Simulation summary

We ran r²SCAN on Sc5Pd6Ag [Immm] and found that its interband ε2 at 3 eV is 7.0 and its interband ε2 at 5 eV is 14. When Sc3Pd12Al [P4/mmm] is calculated with r²SCAN, the interband ε2 at 0.5 eV is 67, the interband ε2 at 0.75 eV is 22, the interband ε2 at 1 eV is 13, the interband ε2 at 1.25 eV is 12, the interband ε2 at 1.5 eV is 16 and the interband ε2 at 2 eV is 27. We ran r²SCAN on Mg4MnNb3N8 [R-3m] and found that its interband ε2 at 3 eV is 6.7 and its interband ε2 at 5 eV is 4.5. When ScAg6Zn5 [Cmmm] is calculated with r²SCAN, the interband ε2 at 0.5 eV is 92, the interband ε2 at 0.75 eV is 65, the interband ε2 at 1 eV is 59, the interband ε2 at 1.25 eV is 39, the interband ε2 at 1.5 eV is 31 and the interband ε2 at 2 eV is 21.